Compound, Space group, System, Method, Result
Li5NaO24SbV5Zn6, "P1, no. 1", -, PBEsol, bulk modulus 59 GPa
MoO7Si2, "Cccm, no. 66", -, r2SCAN+U, density 2.72 g/cm³; energy above competing phases 45 meV/atom
Ni2TiO4, Fd-3m, -, r2SCAN+U+rVV10, density 5.27 g/cm³; energy above competing phases 11 meV/atom
AlAsO6Si, "P42nm, no. 102", -, r2SCAN+rVV10, net magnetic moment 0.0 μB per atom
In5P8S5, "C2, no. 5", -, a fit to the RPA's screening (on r2SCAN's bands), inverse range of the screening 1.20 Å⁻¹
Hf2Te11, C2/m, element: Te, r2SCAN, mean screening shift of Te 3d5/2 0.27 eV
Mg3ZnSc8Se16, P-4m2, -, r2SCAN+rVV10, formation energy -1.8 eV per atom
NbReSi2, "Pbam, no. 55", -, r2SCAN, theoretical band gap 0.0 eV